Computed values

r²SCAN run on Ti5TaN6 in C2/m finished: mass per unit volume = 7.20 g/cc, energy relative to the most stable decomposition products = 39 meV atom⁻¹, cohesive energy per atom = 6.82 eV/atom, DOS(EF) = 0.43 per eV per atom
r2SCAN+rVV10 run on niobium oxynitride in I4_1md finished: mass per unit volume = 5.20 g/cc, energy relative to the most stable decomposition products = 117 meV atom⁻¹, cohesive energy per atom = 6.74 eV/atom
r2SCAN+rVV10 run on MgCr2Se4 in Fd-3m finished: mass per unit volume = 4.85 g/cc, energy relative to the most stable decomposition products = -8 meV atom⁻¹, cohesive energy per atom = 3.90 eV/atom
r2SCANh run on TaCd8GaSn4Ge2P16 in I-4, no spin finished: mass per unit volume = 4.88 g/cc
PBEsol run on Mn6Si2B in P-62m finished: mass per unit volume = 7.07 g/cc, energy relative to the most stable decomposition products = 80 meV atom⁻¹, DOS(EF) = 1.11 per eV per atom
PBEsol run on SnV4O12 in C2/c finished: mass per unit volume = 4.17 g/cc, energy relative to the most stable decomposition products = 36 meV atom⁻¹
r2SCAN+rVV10 run on CdSe in P4/nmm finished: mass per unit volume = 6.44 g/cc, cohesive energy per atom = 2.60 eV/atom [measured: CdSe (P63mc): cohesive energy = 108.8 kcal/mol, or 2.359 eV per atom (atomization energy per formula unit); CdSe (hexagonal, P63mc): density = 5684 kg/m³ (single crystal, 298 K)]
r²SCAN run on RuSi2 in Cmce finished: mass per unit volume = 6.25 g/cc, energy relative to the most stable decomposition products = -47 meV atom⁻¹, cohesive energy per atom = 5.78 eV/atom
r²SCAN run on Ti2V2C3 in R-3m finished: mass per unit volume = 5.29 g/cc, energy relative to the most stable decomposition products = 16 meV atom⁻¹, cohesive energy per atom = 6.73 eV/atom, DOS(EF) = 0.27 per eV per atom
rev-vdW-DF2 run on SbAsTeSe2 in R3m finished: mass per unit volume = 6.00 g/cc, energy relative to the most stable decomposition products = -5 meV atom⁻¹
r²SCAN run on MgCr2 in Fd-3m, no spin finished: mass per unit volume = 5.09 g/cc, cohesive energy per atom = 2.21 eV/atom, DOS(EF) = 1.368 per eV per atom
r²SCAN run on U6Ni3Cu3Sb8 in C2 finished: mass per unit volume = 10.49 g/cc, energy relative to the most stable decomposition products = -5 meV atom⁻¹, cohesive energy per atom = 4.51 eV/atom, DOS(EF) = 0.61 per eV per atom
r²SCAN run on CuBe2GaS4 in I-42m finished: mass per unit volume = 3.53 g/cc, energy relative to the most stable decomposition products = 27 meV atom⁻¹, cohesive energy per atom = 4.21 eV/atom
r²SCAN run on Nb3Al2C in P4_132 finished: mass per unit volume = 6.41 g/cc, energy relative to the most stable decomposition products = -24 meV atom⁻¹, cohesive energy per atom = 6.24 eV/atom, DOS(EF) = 0.29 per eV per atom
r²SCAN run on AgAuAl2O4 in P-6m2 finished: mass per unit volume = 7.93 g/cc, energy relative to the most stable decomposition products = 11 meV atom⁻¹, cohesive energy per atom = 5.24 eV/atom
r²SCAN run on CuRu2O6 in P321 finished: mass per unit volume = 6.68 g/cc, energy relative to the most stable decomposition products = 23 meV atom⁻¹, cohesive energy per atom = 4.70 eV/atom, DOS(EF) = 0.22 per eV per atom